Simulation summary

* pair of bare Ru(0001) and, as its reference, amorphous HfO<sub>2</sub> with 6.7 OH/nm², initial uptake of tetrakis(dimethylamido)hafnium after the inhibitor butanal (100 Pa; a full layer wherever it stays), under 10 Pa of precursor: transition-state theory on r²SCAN+rVV10 (no better than guessing on published processes) (remark: this method missed its lab check on sticking probabilities; first steps on ideal surfaces, not a film's selectivity; one patch of a glass that a learned potential made; this approach missed its lab check on selectivity; uptake on HfO2 is rough; uptake on Ru(0001) may be too high) log10 of the relative uptake rate on Ru(0001) versus HfO<sub>2</sub> at 150 °C -15.7, log10 of the relative uptake rate on Ru(0001) versus HfO<sub>2</sub> at 250 °C -14.8, log10 of the relative uptake rate on Ru(0001) versus HfO<sub>2</sub> at 350 °C -14.1